Simulation summary

Formula  System  Theory  Remark  Vertical level above valence band of bixbyite In2O3 (charge -1 to -2) [eV]  Reorganization energy in the final charge state, q = -1 → -2 [eV]  Total mass-weighted displacement, -1/-2 [amu^½ Å]
O at an interstitial site near the interface between (001)-oriented bixbyite In₂O₃ and an amorphous Al₂O₃ overlayer  0.0 Å into the amorphous Al2O3 from interface 2, bonded to 1 Al + 1 In + 1 O at charge +2, bonded to 4 In at charge -2  HSE06  one site in one model; a metastable level; the defect moves or rebonds away from this site; its depth differs with its charge; this method missed its lab check  3.72  1.56  3.9